Calculations on the band of the antisymmetric Si-O stretch of O bonded to two Si (one mode per cell) at the reacting site before the step O-H* + O-Si(nPr)Cl2* → (O)2Si(nPr)Cl* + HCl (earlier: Si(nPr)Cl3 binds at O-H and loses Cl as HCl) on amorphous SiO2 with 4.1 OH per nm² (1.5 nm² cell) with rev-vdW-DF2 (remark: such values missed their lab check in r2SCAN+rVV10; one small patch, and a learned potential made the glass) yield a band position (harmonic approximation) of 1068 cm⁻¹.